Computed values

rev-vdW-DF2 run on an adlayer of atomic P on Al/Co-terminated CoAl(110), 0.91 nm² cell finished: work function (6.6 per nm²) = 5.51 eV, mean Bader charge per adsorbate (6.6 per nm²) = -0.56 e, work function (8.8 per nm²) = 5.62 eV, mean Bader charge per adsorbate (8.8 per nm²) = -0.56 e, work function (11.0 per nm²) = 5.17 eV, mean Bader charge per adsorbate (11.0 per nm²) = -0.39 e
ωB97M-V//ωB97X-D3(BJ) run on gaseous MgCl(OSiMe3), name: chloro(trimethylsiloxo)magnesium finished: change in the cation's energy on relaxing from the neutral's geometry = -0.78 eV, change in the anion's energy on relaxing from the neutral's geometry = -0.47 eV
DD-r2SCAN run on ordered Hf0.5Zr0.5O2 [#7], point defect W(Hf), total spin moment of 2 μB in the -2 charge state and 1 μB in the -3 charge state (remark: one charge is never the lowest (negative U); from an extrapolated curve; such barriers missed their lab check, and real ones can be far lower) finished: classical capture barrier from the configuration-coordinate curves (electron capture at charge -2) = 0.10 eV, Marcus capture barrier (electron capture at charge -2) = 0.05 eV
r2SCAN+rVV10 run on polar orthorhombic (Pca21) ZrO2 with Y on 6.25% of the cation sites and Ta on 6.25% of the cation sites, (001) film at -2% biaxial strain, one quasi-random Zr28Y2Ta2O64 cell, uniform polarization reversal with oxygen crossing the cation planes, through Pbcm (remark: this method missed its lab check; real films switch at far lower fields) finished: intrinsic coercive field from the path's steepest slope (forward) = 14.1 MV/cm, intrinsic coercive field from the path's steepest slope (backward) = 14.1 MV/cm